First-principles data

- gaseous WHF2⁻, triplet, anion of: difluorohydridotungsten: ωB97X-D3(BJ) (remark: a ground state's spin is unsure) Hirshfeld charge on the W atom -0.17 e, Hirshfeld charge on the H atom -0.18 e, least positive Hirshfeld charge on one F atom -0.34 e, most positive Hirshfeld charge on one F atom -0.32 e, Hirshfeld spin population on the W atom 1.85, Hirshfeld spin population on the H atom 0.04
- gaseous WMe5, name: pentamethyltungsten: ωB97X-D3(BJ) Hirshfeld charge on the W atom 0.58 e, least positive Hirshfeld charge on one methyl ligand -0.13 e, most positive Hirshfeld charge on one methyl ligand -0.07 e, Hirshfeld spin population on the W atom 0.87, lowest Hirshfeld spin population on one methyl ligand 0.01, highest Hirshfeld spin population on one methyl ligand 0.03